Compound, Space group, Functional, Result
Na2MnSnO4, P2/m, HSE06 hybrid DFT, density of states within about 0.4 eV of the Fermi level 0.001 states/eV per atom; largest spin moment on one atom 4.406 μB
Ba8La, I4/mmm, HISS, density of states within about 0.4 eV of the Fermi level 1.505 states/eV per atom